At the HSE06 level, Au on Si's site next to N on Si's site in diamond cubic Si (space group Fd-3m) (charge 0, spin 1, about C3v symmetry, nucleus: Si with 4 Si at 2.35 to 2.36 Å, 5.92 Å from the atom with the most spin, mean of 6 alike) (remark: the ground state is unsure) shows a N↑ − N↓ in the atom's Voronoi cell of 0.033 electrons, a l = 0 projected spin population in the atom's PAW sphere of 0.003 electrons, a p-orbital spin population in the atom's PAW sphere of 0.013 electrons and a d-orbital spin population in the atom's PAW sphere of 0.001 electrons.